Calculations on SbVS4 in P2/m with DFT (LDA) (remark: doubtful) yield a calculated band gap of 0.0 eV. Calculations on rock-salt NaCl in Fm-3m with DFT-PBE yield a calculated band gap of 5.0 eV. Measurements on NaCl (Fm-3m) find a band gap of 8.6 eV (NaCl structure). Calculations on WNbTaSe2S4 in Cm with PBE+D3(BJ) yield a calculated band gap of 0.0 eV. Calculations on YPtBi in F-43m with hybrid DFT (HSE06) yield a calculated band gap of 0.0 eV.